According to r2SCAN+rVV10, CdGeAs$_{2}$(100) (I$\bar{4}$2d) with a LaZn(100) (Pm$\bar{3}$m) overlayer has a shortest film–substrate distance of 2.41 Å and an interface dipole of -0.986 eV.